Simulation summary

At the r2SCAN ΔSCF on r2SCAN+rVV10 geometries level, a surface Ti atom (bonded to 5 O, and to F of the adsorbate; 1.2 Å below the adsorbate-free surface's top heavy atom; one of 2 alike) beside reacted MoF6 (split into F4MoO (with O from the slab, on O and Ti) and 2 × F (on Ti)) on clean (110) face of TiO2 in the rutile structure (surface coverage 0.87 nm⁻²) (remark: its lab check passed, but had no case like this; other products may be lower; less sure for a transition metal in a compound) shows a Ti 2p3/2 core-level shift with respect to the substrate line of -0.05 eV, a Ti 2p3/2 XPS shift due to initial-state effects, measured from the substrate's own peak of -0.30 eV and a core-hole screening contribution to the Ti 2p3/2 BE shift relative to the substrate signal of 0.25 eV.